wurtz-stannite Ag2CdS4Sn, Pb substituting for Ag, 1 in 8 by vdW-DF2 -> calculated width of the largest electronic gap close to E_F 0.478 eV, calculated electronic gap between occupied and empty levels 0.000 eV
Cd4MgS3Se2 [Cm], Hg substituting for Cd (site 4 of 4), 1 in 16 by HSE06 -> lattice parameter a 21.84 Å, cell parameter along the b axis 4.210 Å, c 5.943 Å, mean dopant-site bond length (CN = 4) 2.595 Å, volume change per atom 0.088 %